KGaO2 (Pbca, no. 61)
functional: r2SCAN
E(VB) − E(VB−1): 0.00 eV

BaPdTe (I41md, no. 109)
functional: r²SCAN+rVV10
E(VB) − E(VB−1): 0.36 eV

TlHgIBr2 (P21/m, no. 11)
functional: r²SCAN+rVV10
E(VB) − E(VB−1): 0.00 eV

SrSiF6 (R-3m, no. 166)
functional: r2SCAN
E(VB) − E(VB−1): 0.63 eV

C12H13F3N2O5 (P1, no. 1)
functional: r²SCAN+rVV10
E(VB) − E(VB−1): 1.14 eV

ordered BaBr1.5Cl0.5 (P-4m2, no. 115)
functional: r²SCAN+rVV10
E(VB) − E(VB−1): 0.00 eV

C15H17NO4 (P-1, no. 2)
functional: r²SCAN+rVV10
E(VB) − E(VB−1): 0.32 eV

Tl2HfSe3 (P21/m, no. 11)
functional: r²SCAN+rVV10
E(VB) − E(VB−1): 0.62 eV

RbYCuCl5 (C2/c, no. 15)
functional: r²SCAN+rVV10
E(VB) − E(VB−1): 0.00 eV

CsPrTiS4 (P21/m)
functional: r²SCAN+rVV10
E(VB) − E(VB−1): 0.00 eV

BiGaRh2S6 (P21/m, no. 11)
functional: r2SCAN
E(VB) − E(VB−1): 0.13 eV

Ca4AsCl5 (C2/m, no. 12)
functional: r²SCAN+rVV10
E(VB) − E(VB−1): 0.69 eV